Formula, Case, Method, Remark, Result
"freestanding Hf0.5Zr0.5O2 membrane with (110) faces and 6 cation layers, derived from the tetragonal P42/nmc polymorph", "3.6 × 3.6 × 5.2 Å cell setting, Hf/Zr ordered in alternate layers, substitutional NH on 1 O site(s) per 26 Å² of each surface", HSE06 on r2SCAN+rVV10 geometries, not checked against measurements; it may have no barrier to the lower form; sensitive to the arrangement of H; only metastable; the k-mesh can miss a band edge, ionization energy averaged over both surfaces 6.30 eV; electron affinity E_vac − E_C (avg. of both sides) 2.30 eV; calculated E_gap (counting any surface states) 4.0 eV
a free-standing (111) film of 5 cation layers cut from polar orthorhombic (Pca21) ZrO2, "polar axis c, with 2 × (O replaced by NH) on each face per 46 Å² cell", one-shot HSE06 on r2SCAN+rVV10 orbitals and geometries, not checked against measurements; sensitive to the arrangement of H; the k-mesh can miss a band edge, ionisation energy E_I on the P+ side 5.42 eV; ionization energy of the negative polar surface 6.83 eV; electron affinity of the positive polar surface 1.30 eV; P− surface electron affinity 2.71 eV; calculated E_gap (counting any surface states) 4.1 eV
"freestanding HfO2 membrane with (001) faces and 8 cation layers, derived from the monoclinic P21/c polymorph", "F substituted for O at 2 F per O, 2 O replaced per 26 Å² on each face", HSE06 on r2SCAN+rVV10 geometries, this method missed its lab check; the k-mesh can miss a band edge, mean bulk-based ionization potential (IP) of the top and bottom surfaces 10.33 eV
"freestanding HfO2 membrane with (001) faces and 6 cation layers, derived from the monoclinic P21/c polymorph", "2×1 cell, bare, doped with 1 La for Hf and 1 interstitial H per 53 Å² cell, dopants in the outermost cation layer", r2SCAN+rVV10, not checked against measurements; the k-mesh can miss a band edge, IE (dopant-side face) 6.30 eV; ionisation energy of the far face 7.40 eV; E_EA at the dopant-side face 2.12 eV; electron affinity (EA) at the face farther from the dopants 3.21 eV; calculated E_gap (counting any surface states) 4.2 eV
a free-standing (100) film of 6 cation layers cut from rock salt (Fm-3m) MgO, bare, HSE06 on r2SCAN+rVV10 geometries, this method missed its lab check; the k-mesh can miss a band edge, mean bulk-based ionization potential (IP) of the top and bottom surfaces 6.07 eV
(110) slab in vacuum with 6 cation layers cleaved from bulk α-PbO2-type TiO2 (space group Pbcn), "indices in the a, b, c = 4.5, 5.5, 4.9 Å setting, adsorbate-free", r2SCAN+rVV10, the same calculation in HSE06 missed its lab check; the k-mesh can miss a band edge, mean bulk-based ionization potential (IP) of the top and bottom surfaces 7.51 eV
unsupported (-201) thin film of β-phase (C2/m) Ga2O3 with a thickness of 6 cation layers, "indexed on a 12.2 × 3.0 × 5.8 Å cell, 2×1 cell, with 2 × (O replaced by 2 F) on each face per 45 Å² cell", r2SCAN+rVV10, the same calculation in HSE06 missed its lab check; the k-mesh can miss a band edge, mean bulk-based ionization potential (IP) of the top and bottom surfaces 8.52 eV
"freestanding (100)-oriented film of rocksalt GaN (Fm-3m, 6 cation layers thick)", adsorbate-free, r2SCAN+rVV10, not checked against measurements; the k-mesh can miss a band edge, ionization energy averaged over both surfaces 4.82 eV; electron affinity E_vac − E_C (avg. of both sides) 4.20 eV; calculated E_gap (counting any surface states) 0.6 eV
free-standing (100) slab of polar orthorhombic (Pca21) HfO2 with 6 cation layers, "clean 1×2 slab, polar direction c, 1 V_O and 2 substitutional Gd on Hf sites per 51 Å² cell, dopants in cation layer 1 (surface)", one-shot HSE06 on r2SCAN+rVV10 orbitals and geometries, not checked against measurements; the doped film is only metastable; the k-mesh can miss a band edge; 4f levels left out, IE (dopant-side face) 7.45 eV; ionisation energy of the far face 8.45 eV; E_EA at the dopant-side face 2.40 eV; electron affinity (EA) at the face farther from the dopants 3.39 eV; calculated E_gap (counting any surface states) 5.0 eV
a free-standing (100) film of 8 cation layers cut from α-PbO2-type (Pbcn) SnO2, "indexed on a 4.7 × 5.7 × 5.2 Å cell, bare", r2SCAN+rVV10, not checked against measurements; the k-mesh can miss a band edge, ionization energy averaged over both surfaces 8.29 eV; electron affinity E_vac − E_C (avg. of both sides) 6.64 eV; calculated E_gap (counting any surface states) 1.6 eV
"free-standing wz-AlN(0001) (bulk space group P6_3mc, thickness of 6 cation layers)", "2×2 surface unit cell (33 Å²) with 3 each of NH2⁻ and H⁺ adsorbed on the positive and negative sides, respectively", HSE06 on r2SCAN+rVV10 geometries, this method missed its lab check; sensitive to the arrangement of H; the k-mesh can miss a band edge, IE from the bulk valence band edge (P⁺ face) 6.33 eV; ionisation potential from the bulk valence band maximum at the negatively polarised face 4.73 eV
free-standing θ-Al2O3(010) slab (C2/m) with 12 cation layers, "indices in the a, b, c = 11.8, 2.9, 5.6 Å setting, adsorbate-free", r2SCAN+rVV10, the same calculation in HSE06 missed its lab check; the k-mesh can miss a band edge, ionisation potential from the bulk valence band maximum at the higher-vacuum-level face 7.66 eV; depth of the bulk valence band maximum below the lower of the two surface vacuum levels 7.52 eV